| Formula | Symmetry | System | Functional | γ_surf [J m⁻²] |
|---|---|---|---|---|
| SrPdGa2 | R-3m | (10-10) surface plane, film 9.9 angstroms in thickness | DFT (PBEsol) | 1.06 |